First-principles data

A nitrogen–hydrogen defect pair (N_O–Hᵢ) in ferroelectric orthorhombic HfO₂ (minimum-energy configuration at every charge state) was studied in DD-r2SCAN (remark: not checked against measurements), where its lowest principal value of the defect elastic dipole, q = +2, Fermi energy at the valence-band maximum (expansion positive) equals 4.8 eV, its middle eigenvalue of the elastic dipole tensor, charge state +2, EF at the valence band maximum (positive for lattice expansion) equals 8.5 eV and its elastic dipole tensor, max. principal value (q = +2, EF at VBM, > 0 for expansion) equals 15.2 eV.
Within DD-r2SCAN, F on C's site next to P on C's site in 4H-SiC [P63mc] (in its lowest form at each charge) (remark: not checked against measurements) is found to have a lowest principal value of the defect elastic dipole, q = +1, Fermi energy at the valence-band maximum (expansion positive) of 6.0 eV, a middle eigenvalue of the elastic dipole tensor, charge state +1, EF at the valence band maximum (positive for lattice expansion) of 26.9 eV and an elastic dipole tensor, max. principal value (q = +1, EF at VBM, > 0 for expansion) of 40.6 eV.